Computed values

HSE06 predicts that K4H2ClBr (P2/m, monoclinic) (-1.5% biaxial strain in the (001) plane) has a d_max from K to its first coordination shell of 3.205 angstrom and an out-of-plane strain ε_⊥ for the (001) orientation of 1.039 %.